First-principles data

formula	space group	method	elastic stiffness constant C$_{44}$ [GPa]	Poisson's ratio (Hill)	aggregate compressional wave velocity V$_{P}$ [km s⁻¹]	S-wave velocity of the polycrystalline material [km s⁻¹]	elastic Debye temperature θ$_{D}$ [K]
L12 TaRh$_{3}$	-	PBEsol	210.0	0.256	6.051	3.466	473.1
ZnHgSe2	P3m1	PET-OMat-S (machine-learned potential)	17.24	0.325	3.337	1.698	188.6